[DFT-r2SCAN] chalcopyrite CdGeAs₂: volume = 25.3 Å³ per atom
[HSE06@PBE] ordered Hf₀.₇₅Zr₀.₂₅O₂ in I4̄2m, Zrᵢ⁰ center, 24-atom cell: computed widest gap near the Fermi level = 3.096 eV, computed gap between filled and empty levels = 1.252 eV